Calculated properties

beta-N4Si3, Rh incorporated on the Si sublattice, charge state +1, free-carrier scattering neglected, directionally averaged by HSE06 (partly with r2SCAN force constants) + T-matrix and Boltzmann transport (remark: the same calculation in r2SCAN missed its lab check on dopants that give free carriers; the defect's scattering is probably a little low; may not be converged in the phonon mesh; this method makes the pure crystal's conductivity far too high; a defect's relative effect may be much too large) → defect concentration for a 10% reduction in lattice thermal conductivity at room temperature 1.9e+18 per cm³, defect concentration for a 50% reduction in lattice thermal conductivity at room temperature 3.1e+19 per cm³